Computed values

* orthorhombic nickel monosilicide (Pnma), P = 6 GPa: PBE density of states within about 0.2 eV of the Fermi level 0.244 states/eV per atom
* rhombohedral Cu3Ni (R-3m): r2SCAN density of states within about 0.2 eV of the Fermi level 0.508 states/eV per atom, mean Fermi velocity 5.587 10⁵ m/s
* hexagonal LaLiNi (P-62m), under uniaxial strain of -3.6% in the [0001] direction, other dimensions fixed: PBE+SOC density of states within about 0.2 eV of the Fermi level 0.628 states/eV per atom
* hexagonal MoSe2Te2Ti (P-6m2): LAK density of states within about 0.2 eV of the Fermi level 0.395 states/eV per atom